monoclinic GeSnSr2Te4(001) (P2/m, monoclinic), outermost layer a half layer of SnGe, subsurface 2 Te / r2SCAN+rVV10 / isotropic part of the surface stress tensor (positive for tension): 0.0 N/m